DFT results

Formula  Case  Theory  Remark  Result
SiO₂ film on the Si(110) substrate  interstitial H (charge +1; 4.3 Å into the amorphous SiO2 from the interface; nearest its centre are H at 0.0 Å, O at 1.0 Å and O at 2.0 Å) in a stack  PBEsol on HSE06 geometries  atoms' shifts narrowly missed their lab check; one small model of the interface  initial-state O 1s binding energy shift due to the defect, for a single atom 1.0 Å from the defect centre 3.51 eV; initial-state O 1s binding energy shift due to the defect, for a single atom 2.0 Å from the defect centre 1.22 eV; initial-state Si 2p core-electron binding energy shift (ΔCEBE) induced by the defect on one atom lying 2.3 Å from its centre, the lower in value of 2 classes at that radius 1.39 eV; defect-induced ΔEB(Si 2p) (initial state, one atom 2.3 Å from the defect center, higher of 2 distinct values there) 1.48 eV; initial-state O 1s binding energy shift due to the defect, for a single atom 2.5 Å from the defect centre 0.77 eV; initial-state O 1s binding energy shift due to the defect, for a single atom 2.6 Å from the defect centre 1.03 eV
amorphous SiO2 on amorphous InGaZnO4  Sn on Ga's site with added H (charge +2; 3.1 Å into the amorphous InGaZnO4 from the interface; nearest its centre are O at 1.0 Å, H at 1.4 Å and Sn at 1.4 Å) in a stack  PBEsol on HSE06 geometries  atoms' shifts narrowly missed their lab check; one small model of the interface  initial-state O 1s binding energy shift due to the defect, for a single atom 1.0 Å from the defect centre 0.69 eV; initial-state O 1s binding energy shift due to the defect, for a single atom 2.1 Å from the defect centre 0.89 eV; initial-state O 1s binding energy shift due to the defect, for a single atom 2.3 Å from the defect centre 1.69 eV; initial-state O 1s binding energy shift due to the defect, for a single atom 2.7 Å from the defect centre 0.88 eV; initial-state Ga 2p binding energy shift due to the defect, for a single atom 2.7 Å from the defect centre 0.47 eV; initial-state In 3d binding energy shift due to the defect, for a single atom 3.1 Å from the defect centre 0.63 eV